Calculated properties

fluorinated α-Al2O3(0001), with 10.2 F per nm², reaction Al* + 3 F* + 2 N2H4(g) → Al vacancy + AlF3(N2H4)2(g) at a top Al atom (originally bonded to 3 F and 3 O), in a rebuilt form of the surface, 1.37 nm² cell by r2SCAN+rVV10 (remark: not checked against measurements; the surface has many rebuilt forms, and lower ones may exist) → overall reaction energy per atom removed 1.77 eV